| Crystal | Symmetry | Case | Functional | Remark | ΔE<sub>f</sub> [eV] |
|---|---|---|---|---|---|
| GaAl5PAs5 | R3 | neutral Al vacancy (site 3 of 3), 24-atom cell, from the pure elements | DFT-PBEsol | - | 4.03 |
| Cr3NbTi2N6 | P3m1 | neutral N interstitial, 48-atom cell, from the pure elements | DFT-r2SCAN | - | 4.57 |
| In<sub>5</sub>GaSb<sub>6</sub> | No. 1 | neutral Ga<sub>Sb</sub> defect (site 1 of 3), 36-atom simulation cell, with respect to the elemental phases | DFT-PBEsol | doubtful | 1.13 |
| Cs<sub>4</sub>Sb<sub>2</sub>O<sub>5</sub> | No. 8 | neutral V<sub>O</sub> defect (3-fold site), 44-atom simulation cell, with respect to the elemental phases | DFT-r2SCAN | - | 3.44 |
| rock salt ScN | No. 225 | neutral C<sub>i</sub> defect, supercell size: 32 atoms, chemical potential limit: N-rich | DFT-PBEsol | - | 5.25 |
| Ti<sub>6</sub>GeSi<sub>2</sub> | No. 157 | neutral V<sub>Ge</sub> defect, 54-atom simulation cell, with respect to the elemental phases | DFT-HSE06 | doubtful: it includes the strain energy of another functional's geometry | 3.03 |
| NaIn<sub>2</sub>BiI<sub>6</sub> | No. 146 | neutral V<sub>I</sub> defect (site 1 of 2), 30-atom simulation cell, with respect to the elemental phases | DFT (LDA) | doubtful: it includes the strain energy of another functional's geometry | 2.81 |
| Y<sub>3</sub>RhGa<sub>3</sub>Si<sub>2</sub> | No. 157 | neutral Y<sub>i</sub> defect, 27-atom simulation cell, with respect to the elemental phases | PET-OMAD-S (machine-learned potential) | - | 5.20 |
| CaPdIn5 | P4/mmm | neutral In-on-Ca antisite, 28-atom cell, from the pure elements | DFT-r2SCAN | - | 2.53 |
| In<sub>2</sub>Ga<sub>3</sub>Al<sub>3</sub>P<sub>8</sub> | No. 6 | neutral V<sub>Al</sub> defect (site 1 of 3), 32-atom simulation cell, with respect to the elemental phases | DFT-r2SCAN | - | 5.11 |
| Cs<sub>2</sub>BaThS<sub>4</sub> | No. 10 | neutral V<sub>Cs</sub> defect (site 1 of 2), 32-atom simulation cell, with respect to the elemental phases | r²SCAN+D4 | - | 3.55 |
| IrPt<sub>3</sub>Ge<sub>4</sub> | No. 6 | neutral Ir<sub>Pt</sub> defect (site 2 of 3), 32-atom simulation cell, with respect to the elemental phases | r²SCAN+SOC | doubtful: it includes the strain energy of another functional's geometry | 0.09 |
| W<sub>3</sub>MoSSe<sub>7</sub> | No. 6 | neutral V<sub>Se</sub> defect (site 3 of 7), 24-atom simulation cell, with respect to the elemental phases | r²SCAN+rVV10 | - | 3.24 |
| Sr<sub>3</sub>YZn<sub>4</sub> | No. 123 | neutral V<sub>Zn</sub> defect (8-fold site), 32-atom simulation cell, with respect to the elemental phases | r²SCAN+SOC | doubtful: it includes the strain energy of another functional's geometry | 0.52 |
| Hf<sub>3</sub>Zr<sub>3</sub>TiN<sub>8</sub> | No. 166 | neutral Zr<sub>Hf</sub> defect, 30-atom simulation cell, with respect to the elemental phases | DFT-r2SCAN | - | 0.05 |
| Sr<sub>3</sub>Rh<sub>8</sub>B<sub>6</sub> | No. 69 | neutral V<sub>Rh</sub> defect (site 1 of 3), 34-atom simulation cell, with respect to the elemental phases | DFT-PBEsol | - | 3.43 |